Simulation summary

Crystal & Symmetry & Theory & Remark & Result \\
\hline
TaW$_{2}$S$_{4}$Se$_{2}$ & P3m1, #156 & r2SCAN+D3(BJ) & doubtful: it includes the strain energy of another functional's geometry & enthalpy of formation -0.9 eV per atom \\
MoWO5 & Amm2 & DFT-PBEsol & - & D(E) averaged from about 0.2 eV below to about 0.2 eV above E$_{F}$ 0.316 states/eV per atom \\
Mo$_{3}$As & Pm-3n, #223 & rSCAN & doubtful & D(E) averaged from about 0.2 eV below to about 0.2 eV above E$_{F}$ 0.525 states/eV per atom \\
Ge$_{6}$PbTe$_{8}$ & R-3, #148 & hybrid DFT (HSE06) & - & theoretical VBM–CBM gap 0.0 eV \\
HfBi & P2$_{1}$3, #198 & HSE12 & - & min. optical phonon freq. at Γ (imag. as negative) 75.04 cm^-1 \\
HgCd$_{3}$S$_{3}$Te & P3m1, #156 & DFT (LDA) & - & average volume per atom 26 Å^3/atom \\
AuCuPdSn & Ama2, #40 & PET-OMat-S (machine-learned potential) & - & bulk modulus B 115 GPa \\
CdMgSeTe & Pmn2$_{1}$, #31 & SCAN & - & direction-averaged hole mass m$_{h}$ (harmonic mean) 0.490 m_e \\